Computed values

crystal & space group & case & theory & mean U by linear response [eV] & mean V to the ligands by linear response [eV] & d share of the valence-band top by PBEsol+U+V [%] \\
\hline
RbFeSiO₄ & Pna2₁, orthorhombic & element: Fe & PBEsol+U+V & 6.33 & 1.61 & 6 \\
CuHgO₂ & I4₁/a, tetragonal & element: Cu & PBEsol+U+V & 9.65 & 1.17 & 9 \\